{"formula": "the reaction N2* → 2 N* on Ru(0001) precovered with 5.9 NH per nm²", "case": "1.02 nm² cell", "xc": "r2SCAN+rVV10//rev-vdW-DF2", "remark": "the same calculation in rev-vdW-DF2 missed its lab check on clean surfaces' barriers; the barrier may be too high, as the path starts above the reactants' lowest state", "Ea from the adsorbed reactant [eV]": 2.10, "reverse Ea relative to isolated adsorbed products [eV]": 2.73, "transition-state energy relative to the gas-phase reactant [eV]": 1.16, "change in transition-state energy from the clean surface, with both energies relative to the gas [eV]": 0.55}